Calculated properties

According to DFT (PBEsol), Sc on Ru's site at the basal ⟨a⟩ edge dislocation in Ru in P63/mmc (Burgers vector 1/3⟨11-20⟩, line along ⟨1-100⟩, glide plane (0001), one defect per 9.3 Å of line) (remark: the same calculation in r2SCAN missed its lab check in other metals) has a defect–dislocation binding energy, positive for attraction of 2.02 eV.
At the RPBE on PBEsol geometries level, tin replacing aluminum at the 60-degree (1/2)⟨110⟩ dislocation in cubic Al in #225 (Burgers vector b = 1/2⟨110⟩, ξ = ⟨110⟩, glide on (111), linear defect density of 1 per 8.5 Å) (remark: the same calculation in r2SCAN missed its lab check) shows a defect–dislocation binding energy, positive for attraction of 0.42 eV.
According to RPBE on PBEsol geometries, F interstitial at the 1/2⟨111⟩ edge dislocation in cubic Mo in #229 (Burgers vector b = 1/2⟨111⟩, ξ = ⟨112⟩, glide on (110), linear defect density of 1 per 7.7 Å) (remark: the same calculation in r2SCAN missed its lab check in other metals) has a defect–dislocation binding energy, positive for attraction of 2.84 eV.
According to dielectric-dependent r2SCAN hybrid on r2SCAN geometries, Ga-site Al at an a-type TED in hexagonal GaN in #186 (Burgers vector 1/3⟨11-20⟩, line along [0001], glide plane (1-100), core structure: 5/7 ring, one defect per 10.4 Å of line) (remark: the same calculation in r2SCAN missed its lab check in Si) has an E_b to the dislocation (q = 0, E_b > 0 attractive) of 0.18 eV.
At the DFT (r2SCAN) level, substitutional Rh on the Si site at the Lomer dislocation core in cubic Si in #227 (Burgers vector 1/2⟨110⟩, line along ⟨110⟩, glide plane (001), core structure: 5/7 ring, one defect per 15.4 Å of line) (remark: this method missed its lab check; the crystal between the cell's cores is strongly sheared) shows a defect–dislocation binding energy at E_F = E_V + 0.21 eV, positive for attraction of 0.50 eV and a defect–dislocation binding energy at E_F = E_V + 0.54 eV, positive for attraction of 1.05 eV.
At the RPBE on PBEsol geometries level, Ge_Cu at the 1/2⟨110⟩ edge dislocation in cubic Cu in #225 (Burgers vector b = 1/2⟨110⟩, ξ = ⟨112⟩, glide on (111), linear defect density of 1 per 8.7 Å) (remark: the same calculation in r2SCAN missed its lab check) shows a defect–dislocation binding energy, positive for attraction of 0.13 eV.
At the HSE06 on r2SCAN geometries level, substitutional Fe on the Ga site at the As-core 90° Shockley partial in cubic GaAs in #216 (Burgers vector 1/6⟨112⟩, line along ⟨110⟩, glide plane (111), core structure: glide set, with the double-period reconstruction, one defect per 16.0 Å of line) (remark: the same calculation in r2SCAN missed its lab check in Si; includes the potential of a charged line, which depends on the cell) shows an E_b to the dislocation (q = -1, E_b > 0 attractive) of 0.76 eV.
At the DFT (r2SCAN) level, Zn_Ge at the 30° Shockley partial in cubic Ge in #227 (Burgers vector 1/6⟨112⟩, line along ⟨110⟩, glide plane (111), core structure: glide set, with its core atoms paired along the line, one defect per 16.1 Å of line) (remark: this method missed its lab check in Si) shows an E_b to the dislocation (q = -2, E_b > 0 attractive) of 0.35 eV.
According to dielectric-dependent r2SCAN hybrid on r2SCAN geometries, N on C's site at the Si core of the Lomer edge dislocation in SiC in F-43m (Burgers vector 1/2⟨110⟩, line along ⟨110⟩, glide plane (001), core structure: 5/7 ring, one defect per 12.3 Å of line) (remark: the same calculation in r2SCAN missed its lab check in Si; the crystal between the cell's cores is strongly sheared) has an E_b to the dislocation (q = +1, E_b > 0 attractive) of 0.65 eV.
According to RPBE, Ru_Ni at the 1/2⟨110⟩ edge dislocation in cubic Ni in #225 (Burgers vector b = 1/2⟨110⟩, ξ = ⟨112⟩, glide on (111), linear defect density of 1 per 8.7 Å) (remark: the same calculation in r2SCAN missed its lab check) has a defect–dislocation binding energy, positive for attraction of 0.19 eV.
At the dielectric-dependent r2SCAN hybrid on r2SCAN geometries level, O replacing Te at a full screw dislocation in cubic CdTe in #216 (Burgers vector 1/2⟨110⟩, line along ⟨110⟩, core structure: shuffle set, in the middle of a six-membered ring, one defect per 18.5 Å of line) (remark: the same calculation in r2SCAN missed its lab check in Si) shows an E_b to the dislocation (q = 0, E_b > 0 attractive) of 0.71 eV.
According to DFT (r2SCAN), Si substituting for Al at a mixed (a+c) threading dislocation in hexagonal AlN in #186 (b = 1/3⟨11-23⟩, line direction [0001], slip plane (1-100), lowest-energy core found, one defect every 10.0 Å along the line) (remark: this method missed its lab check in Si; may not be converged with the cell's size) has an E_b to the dislocation (q = +1, E_b > 0 attractive) of 0.64 eV.
At the DFT (PBEsol) level, tin replacing iridium at the 60-degree (1/2)⟨110⟩ dislocation in cubic Ir in #225 (Burgers vector b = 1/2⟨110⟩, ξ = ⟨110⟩, glide on (111), linear defect density of 1 per 8.1 Å) (remark: the same calculation in r2SCAN missed its lab check in other metals) shows a defect–dislocation binding energy, positive for attraction of 1.10 eV.
At the RPBE on PBEsol geometries level, substitutional W on the Ta site at the 1/2⟨111⟩ screw dislocation in cubic Ta in #229 (1/2⟨111⟩ dislocation, line along ⟨111⟩, one defect every 8.5 Å along the dislocation) (remark: the same calculation in r2SCAN missed its lab check; only the best place tried, as it's hardly bound or is repelled) shows a defect–dislocation binding energy, positive for attraction of 0.00 eV.
At the r2SCAN on PBEsol geometries level, In on W's site at the 1/2⟨111⟩ screw dislocation in W in Im-3m (Burgers vector 1/2⟨111⟩, line along ⟨111⟩, one defect per 8.2 Å of line) (remark: this method missed its lab check) shows a defect–dislocation binding energy, positive for attraction of 0.80 eV.
According to HSE06 on r2SCAN geometries, P-site In at a perfect 60° dislocation with P core in cubic InP in #216 (Burgers vector 1/2⟨110⟩, line along ⟨110⟩, glide plane (111), core structure: glide set, with a 5/7 ring and a single period, one defect per 16.7 Å of line) (remark: the same calculation in r2SCAN missed its lab check in Si; includes the potential of a charged line, which depends on the cell) has a binding energy to the dislocation, positive if they attract, Fermi level 63% of the way up the gap, charge +2 at the core and 0 in the bulk of 2.94 eV, an E_b to the dislocation (q = +2, E_b > 0 attractive) of 3.74 eV and an E_b to the dislocation (q = +1, E_b > 0 attractive) of 2.95 eV.